Simulation summary

## GaP:C (F-43m, [C] = 1.5×10²¹ cm⁻³, 6.25% of the P sublattice), periodic dopants in charge state q = 0, undoped lattice parameters from r2SCAN, w/o SOC
TASK on r2SCAN geometries results
remark: not checked against measurements
distance of EF below the VB edge (undoped host, equal number of holes, jellium countercharge): 0.353 eV

## InAlP2(P-4m2):C_P 1.56%, 3.4×10²⁰ cm⁻³, chemically ordered alloy, periodic neutral impurities, r2SCAN lattice of the undoped host, spin-orbit coupling neglected
LAK on r2SCAN geometries results
remark: not checked against measurements
depth of the Fermi level below the VBM: 0.137 eV
E_CBM − EF: 2.451 eV

## ZnTe:Sb (F-43m, N_Sb = 2.8×10²⁰ cm⁻³, 1.56% of Te sites), periodic impurity array (q = 0), undoped r2SCAN+rVV10 latt. params., w/o SOC
DFT-r2SCAN results
remark: not checked against measurements
distance of EF below the VB edge (undoped host, equal number of holes, jellium countercharge): 0.102 eV

## AlSb:Cd (F-43m, [Cd] = 1.1×10²¹ cm⁻³, 6.25% of the Al sublattice), periodic impurity array (q = 0), undoped r2SCAN+rVV10 latt. params., w/o SOC
DFT-r2SCAN results
remark: not checked against measurements
distance of EF below the VB edge (undoped host, equal number of holes, jellium countercharge): 0.271 eV

## BP:Si (F-43m, N_Si = 6.7×10²⁰ cm⁻³, 1.56% of P sites), periodic dopants in charge state q = 0, undoped lattice parameters from r2SCAN, w/o SOC
DFT-r2SCAN results
remark: not checked against measurements
distance of EF below the VB edge (undoped host, equal number of holes, jellium countercharge): 0.229 eV

## P-4m2 phase of InAlP2 with zinc substituted for 6.25% of its aluminum atoms (6.8×10²⁰ dopants per cm³), chemically ordered alloy, periodic neutral impurities, r2SCAN lattice of the undoped host, spin-orbit coupling neglected
LAK on r2SCAN geometries results
remark: not checked against measurements
depth of the Fermi level below the VBM: 0.177 eV
E_CBM − EF: 2.482 eV

## InAlP2 (space group P-4m2) with 12.5% of the Al atoms replaced by Mg (1.4×10²¹ cm⁻³), chemically ordered alloy, periodic neutral impurities, r2SCAN lattice of the undoped host, spin-orbit coupling neglected
LAK on r2SCAN geometries results
remark: not checked against measurements
depth of EF below the valence-band edge for rigid undoped-host bands with the same hole count: 0.282 eV
electronic density of states at EF from the undoped band structure, held rigid with the same number of valence band holes: 9.7e+21 per eV per cm³

## P-4m2 phase of GaAlAs2 with zinc substituted for 6.25% of its aluminum atoms (6.8×10²⁰ dopants per cm³), chemically ordered alloy, periodic neutral impurities, r2SCAN lattice of the undoped host, spin-orbit coupling neglected
DFT-r2SCAN results
remark: not checked against measurements
depth of the Fermi level below the VBM: 0.179 eV
E_CBM − EF: 1.573 eV